crystal	space group	case	functional	result
intermetallic Cu$_7$Sn$_6$Bi$_3$	R-3m, rhombohedral	-	r2SCAN+rVV10	bulk modulus 83 GPa
HfSnS$_3$ (hafnium tin sulfide)	Pnma, orthorhombic	-	r2SCAN+rVV10	formation energy -1.3 eV/atom
NaMgZnAlTe$_4$	Pc, monoclinic	-	r²SCAN	net magnetic moment 0.0 μB/atom
Zn$_2$ZrO$_4$ (zinc zirconium oxide)	R-3, rhombohedral	-	r²SCAN	volume 13 Å³/atom
Ti4NiGa10Ge	I4/mmm	(211) surface, no spin	r²SCAN	surface energy 1.1 J/m2
KCoO$_2$ (potassium cobalt oxide)	R-3m, rhombohedral	-	r2SCAN+U+rVV10	computed band gap 2.7 eV
intermetallic TmPt$_9$Sn$_2$	P-3m1, trigonal	-	r²SCAN	shear modulus 71 GPa; Young's modulus 191 GPa
Mg$_4$Al$_{15}$Si$_{13}$N$_{35}$	P3m1, trigonal	-	r²SCAN	shear modulus 118 GPa; Young's modulus 291 GPa
Cu5Sn4	Pmm2	-	r²SCAN	shear modulus 35 GPa; Young's modulus 93 GPa
AgBO$_2$ (silver metaborate)	Cc, monoclinic	-	HSE06	computed band gap 2.8 eV
intermetallic MnAg$_3$In$_2$ (001) surface	Pm, monoclinic	-	PBEsol	surface energy 1.1 J/m2
Cs5La6CuSe12	P321	-	r2SCAN+rVV10	bulk modulus 26 GPa
BeB12H12	P42/m	-	HSE06	computed band gap 6.0 eV
Sn3I4Br2	Fdd2	-	r2SCAN+rVV10	formation energy -0.6 eV/atom
MgTa$_2$O$_6$ (magnesium tantalate)	C2/m, monoclinic	-	HSE06	formation energy -2.9 eV/atom
Hg$_3$Zn$_3$Se$_4$S$_2$	C2, monoclinic	-	r2SCAN+rVV10	computed least direct gap 0.99 eV